## TiHf5N6 (space group No. 12)
LAK results
density of states within about 0.4 eV of the Fermi energy: 0.318 states/eV per atom

## Al7PAs6 (space group No. 160)
PBE0+D3(BJ) results
calculated energy gap: 2.76 eV